Compound & Theory & Remark & Result \\
\hline
non-crystalline In$_{33.3}$Zn$_{8.3}$O$_{58.3}$ & r2SCAN+rVV10 & a learned potential made the glass & harmonic heat capacity (500 K) 0.431 J/(g K); harmonic heat capacity (600 K) 0.442 J/(g K) \\
amorphous Hf74Ge26 oxide & r2SCAN+rVV10 & a learned potential made the glass & harmonic heat capacity (500 K) 0.361 J/(g K); harmonic heat capacity (600 K) 0.375 J/(g K) \\
non-crystalline Ta$_{12.6}$Ga$_{12.3}$Ti$_{8.3}$O$_{66.7}$ & r2SCAN+rVV10 & a learned potential made the glass & harmonic heat capacity (100 K) 0.164 J/(g K); harmonic heat capacity (150 K) 0.246 J/(g K); harmonic heat capacity (200 K) 0.310 J/(g K); harmonic heat capacity (250 K) 0.359 J/(g K); harmonic heat capacity (300 K) 0.396 J/(g K); harmonic heat capacity (400 K) 0.445 J/(g K) \\
non-crystalline GeAsTe (atomic ratio Ge:As:Te = 15:21:64) & r2SCAN+rVV10 & a learned potential made the glass & harmonic heat capacity (500 K) 0.228 J/(g K); harmonic heat capacity (600 K) 0.228 J/(g K) \\